DFT results

Within r²SCAN+rVV10, the fluorinated (110) face of rutile-phase SnO$_{2}$ with, per square nanometer, 4.7 terminal and 4.7 bridging fluorine atoms and an additional 1.6 adsorbed HF (1.29 nm² surface cell) (remark: from a provisional projection; sensitive to the slab's thickness) is found to have a mean F-H ICOHP (added F bonded to 1 H) of -9.24 eV and a mean F-H bond order ICOBI (added F bonded to 1 H) of 0.66.

the originally bare (010) face of alpha-MoO$_{3}$ after uptake of 3.1 HF molecules per square nanometer (1.29 nm² surface cell) was studied in r²SCAN+rVV10 (remark: from a provisional projection; the slab may be too thin), where its mean F-H ICOHP (added F bonded to 1 H) equals -8.94 eV and its mean F-H bond order ICOBI (added F bonded to 1 H) equals 0.61.